Pt3Ni5Si8 in Pm
functional: PBEsol
electronic DOS in a window of about ±0.4 eV centered on the Fermi energy: 0.307 states/eV per atom